DFT results

At the HSE06 hybrid DFT level, trigonal Mg6Ir2O9 (P-31m) shows a calculated electronic band gap of 3.68 eV.
According to r2SCAN meta-GGA, orthorhombic Zn2GaGeSiAs5 (C222_1) has a r2SCAN-calculated ε_inf of 11.93.